Computed values

GGA-PBEsol predicts that ordered Na0.5Li0.5BiO3 (Cmmm) (remark: doubtful) has an average DOS within approximately ±0.2 eV of the Fermi level of 0.090 states/eV per atom.

r²SCAN+rVV10 gives LuScO3 (lutetium scandium oxide) (C2/m) a calculated bandgap of 4.58 eV.